Within mBEEF, the point defect Ni_Pt (q = 0) (next to 1 Ge, 4 Ni, 4 Pt and 4 Si) in tetragonal Pt2Ni2GeSi in P4mm (24-atom supercell, referenced to the pure elements) (remark: doubtful: it includes the strain energy of another functional's geometry) is found to have a formation energy E_f of 0.7 eV.
Within DFT-r2SCAN, the point defect V_Ta (q = 0) (site 2 of 3) in monoclinic HfTa5W6 in C2/m (24-atom supercell, referenced to the pure elements) is found to have a formation energy E_f of 5.0 eV.
The (1 0 0) face of orthorhombic BaSrCdAs2 in Cmc2_1 (9.0 Å thick layer) was studied in TM (remark: doubtful: it includes the strain energy of another functional's geometry), where its surface energy σ equals 0.9 J/m².
Within HISS, La2Pd3AuAs4 in P-4m2 is found to have a mean density of states in a window of roughly ±0.4 eV centred on EF of 0.272 states/eV per atom.